{"formula": "In2Sr4P", "sg": "I4_1/amd", "xc": "r2SCAN", "E_f [eV/atom]": -0.64}
{"formula": "KGaSnS4", "sg": "I-4", "xc": "BEEF-vdW", "remark": "doubtful", "directionally averaged hole effective mass (harmonic mean) [mₑ]": 1.416}
{"formula": "In3CuNd", "sg": "I4mm", "xc": "PBEsol", "net magnetic moment μ [μB/atom]": 0.70}
{"formula": "Mn2STe", "sg": "I-42d", "xc": "PBEsol", "remark": "not the ground state", "transverse sound velocity vt of the polycrystalline aggregate [km/s]": 1.645, "Debye temperature from elastic constants [K]": 188.1}
{"formula": "Sn2IrRhBa", "sg": "I-4m2", "xc": "PBEsol", "lowest optical phonon frequency at Γ (imaginary shown as negative) [1/cm]": 80.51}
{"formula": "Ru2Al3", "sg": "I4/mmm", "xc": "r2SCAN+SOC", "near-Fermi-level density of states (DOS, window half-width ≈ 0.2 eV) [states/eV per atom]": 0.236}
{"formula": "NiKCs2F6", "sg": "Fm-3m", "xc": "PBEsol", "net magnetic moment μ [μB/atom]": 0.10}
{"formula": "AlScYLaO6", "sg": "R3", "case": "(0001) biaxial strain, ε = +0.8%", "xc": "PBEsol", "calculated minimum direct energy gap [eV]": 4.340}
{"formula": "CrLi2F4", "sg": "C2/m", "xc": "HSE06", "mean atomic volume [Å³ per atom]": 11.5}
{"formula": "SnSiO4", "sg": "P312", "case": "P312-ordered, unlike-pair fraction 88%", "xc": "rigid-ion Morse (force field)", "remark": "doubtful", "mean atomic volume [Å³ per atom]": 22.5}
{"formula": "K4Na2PBi", "sg": "P-6m2", "xc": "HSE06", "E_f [eV/atom]": -0.36}
{"formula": "ZnRh5Co4", "sg": "P4/mmm", "xc": "LDA", "near-Fermi-level density of states (DOS, window half-width ≈ 0.2 eV) [states/eV per atom]": 1.608, "spin polarisation in the vicinity of the Fermi level [%]": -6.07, "maximum atom-resolved spin moment [μ_B]": 1.636}
{"formula": "Ag2ZnSnS4 (silver zinc tin sulfide)", "sg": "C2", "xc": "HSE06", "calculated band-gap energy [eV]": 1.59}
{"formula": "Mn2V6Ti", "sg": "C2/m", "xc": "HISS", "mean atomic volume [Å³ per atom]": 12.6}
{"formula": "Cu2VZrSi4", "sg": "P4mm", "xc": "r2SCAN", "remark": "without LO-TO splitting", "highest-frequency Γ mode without LO–TO splitting [1/cm]": 379}
{"formula": "SiP2O6F2", "sg": "P-3", "case": "(0001) biaxial strain, ε = +1.5%", "xc": "HLE16", "remark": "doubtful", "directionally averaged hole effective mass (harmonic mean) [mₑ]": 3.260}